Calculated properties

As1 Ca1 Cd1 Sb1 Sr1 (space group Cmc2_1), +2% strain along the [100] axis, no transverse cell relaxation; MACE-MPA-0 (machine-learned potential); E_strain: 2.844 meV per atom; longitudinal stress in uniaxial tension (+) or compression (−): 1.502 GPa
Al2 As1 Sb1 (space group R3m), +3% strain along the [0001] axis, no transverse cell relaxation; r²SCAN; E_strain: 9.250 meV per atom; longitudinal stress in uniaxial tension (+) or compression (−): 3.710 GPa
Cd1 In2 Mg1 Pt2 (space group P-4m2), -2% (001) biaxial strain; HSEsol (remark: doubtful); E_strain: 1.670 meV per atom
Al5 As4 Sb1 (space group I-4m2), uniaxial strain ε = +0.5% along [001]; GGA-PBEsol; E_strain: 0.117 meV per atom; longitudinal stress in uniaxial tension (+) or compression (−): 0.330 GPa
MgCdHg3S5 (space group R3m), -4.5% biaxial strain in the (10-10) plane; GGA-PBEsol; E_strain: 23.45 meV per atom; mean in-plane stress (negative in compression): -3.322 GPa
Mg3ZnO4 (space group P-6m2), +1% uniaxial strain along [11-20]; rigid-ion Morse (force field); E_strain: 0.176 meV per atom; longitudinal stress in uniaxial tension (+) or compression (−): 0.502 GPa
15R-silicon carbide, +1.6% strain along the [11-20] axis, no transverse cell relaxation; GGA-PBEsol; E_strain: 3.977 meV per atom; longitudinal stress in uniaxial tension (+) or compression (−): 7.595 GPa
Al1 Ga1 In2 P4 (space group Cm), -3.6% (100) biaxial strain; PET-OMat-S (machine-learned potential); E_strain: 30.00 meV per atom; mean in-plane stress (negative in compression): -5.918 GPa